| compound | symmetry | case | theory | result | observed |
|---|---|---|---|---|---|
| Al1 As2 Ga1 | Cm | (001) plane strained biaxially by -1% | r²SCAN | lattice constant a 14.74 Å; b-axis lattice constant 3.960 Å; lattice parameter c 9.620 Å; mass per unit volume 4.544 g/cm³; mean nearest-neighbor separation 2.441 Å; distance from aluminum to the closest atom in its first coordination shell 2.438 Å | - |
| Hf1 N4 Ti2 Zr1 | Cm | ε_[010] = -1.5%, uniaxial | GGA-PBEsol | longest center-to-vertex distance in the N coordination polyhedron 2.277 Å; avg. transverse strain εT 0.400 % | - |
| MgCdZn8Se10 | P3m1 | +1.5% biaxial strain in the (10-10) plane | DFT-LDA | calculated minimum vertical band gap 0.569 eV | - |
| Ga4 Se7 Sn1 | Pc | ε_[001] = +1%, uniaxial | HSE06@PBE | calculated minimum vertical band gap 2.592 eV | unstrained Ga4 Se7 Sn1 (monoclinic, Pc): band gap = 2.55 eV (single crystal) |